Calculations on a 2D sheet of Bi₂Sb₄Se₆Te₃ (biaxial in-plane strain ε = -1.2%) with DFT-PBE yield a mean nearest-neighbour distance of 2.882 Å, a thickness t measured between outermost atomic centres of 7.361 Å, a distance from tellurium to the closest atom in its first coordination shell of 3.175 Å and a maximum distance from Te to its first-shell neighbors of 3.237 Å.